DFT results

SiClCH3* dissociation to SiCH3* + Cl* at the (0001) surface of cobalt / harmonic transition-state theory on RPBE//rev-vdW-DF2 / log10 of the forward rate constant in s⁻¹ at 200 °C: 11.1 / log10 of the forward rate constant in s⁻¹ at 300 °C: 11.3 / log10 of the forward rate constant in s⁻¹ at 400 °C: 11.5 / log10 of the backward rate constant in site⁻¹ s⁻¹ at 300 °C and unit coverages: 7.7